Simulation summary

La2Rh5B4 (Fmmm, no. 69) was studied in MS-PBEl (remark: doubtful: it includes the strain energy of another functional's geometry), where its ΔEf equals -0.71 eV atom⁻¹.
Within PET-OMAD-S (machine-learned potential), Cu5AgAl9 (C2, no. 5) is found to have a ΔEf of -0.09 eV atom⁻¹.
Pd2TeSe6 (P-31m) was studied in r²SCAN+D3(BJ)-ATM (remark: doubtful: it includes the strain energy of another functional's geometry), where its ΔEf equals -0.18 eV atom⁻¹.
scheelite-type CaMoO4 was studied in HSE06 hybrid DFT, where its ΔEf equals -2.55 eV atom⁻¹. Experimentally, it has a formation enthalpy of -369.5 kcal/mol (298 K).
Within WC, Ca2PdAu (P21/m, no. 11) (remark: doubtful: it includes the strain energy of another functional's geometry) is found to have a ΔEf of -0.74 eV atom⁻¹.
Zr2Ag2In3Sn (Fmmm) was studied in PET-OMat-S (machine-learned potential), where its ΔEf equals -0.28 eV atom⁻¹.
Within HSE06 hybrid DFT, ZrTiSn (I4/mmm) (remark: doubtful: it includes the strain energy of another functional's geometry) is found to have a ΔEf of -0.56 eV atom⁻¹.
Within r²SCAN+rVV10, TaCo8 (I4/mmm, no. 139) is found to have a ΔEf of 0.01 eV atom⁻¹.
Within HSE06 hybrid DFT, Tl2SeSO4F2 (Pm, no. 6) is found to have a ΔEf of -1.28 eV atom⁻¹.
Within rev-vdW-DF2, ordered GeS0.5Se0.5 (Pmc21, no. 26) is found to have a ΔEf of -0.32 eV atom⁻¹.
Ga2GeO5 (Cmcm, no. 63) was studied in MACE-MPA-0+D3(BJ) (machine-learned potential), where its ΔEf equals -1.97 eV atom⁻¹.
A sheet of ZnB2C8N8 (P-3m1) (1 layer) was studied in PET-OMAD-S+D3(BJ) (machine-learned potential), where its ΔEf equals 0.33 eV atom⁻¹.